Sc2ZrAu6 (C2/m) / r2SCAN / plasma frequency 2.90 eV / rms Fermi velocity 4.19 ×10⁵ m/s / resistivity times mean free path 26.7 ×10⁻¹⁶ Ω m² / lowest plasma frequency 2.34 eV / highest plasma frequency 3.28 eV / resistivity times mean free path along best axis 22.0 ×10⁻¹⁶ Ω m²
tetragonal TiWCr (No. 107) / r2SCAN / volume 14 Å³/atom
rhombohedral CsAlH (No. 166) / r2SCAN+rVV10 / quadrupole coupling size (Al) 2.08 MHz / highest NQR line (Al) 0.625 MHz / field gradient Vzz (H) 0.68 ×10²¹ V/m² / field gradient's asymmetry (H) 0.00 / quadrupole coupling size (H) 0.047 MHz / highest NQR line (H) 0.035 MHz
monoclinic SrPdGeO5 (No. 15) / r2SCAN shifted to the HSE06 gap / refractive index at 589 nm (nearly perpendicular to the bc plane) 2.48 / refractive index at 589 nm (along b) 2.74 / refractive index at 589 nm (at 3° from c) 2.71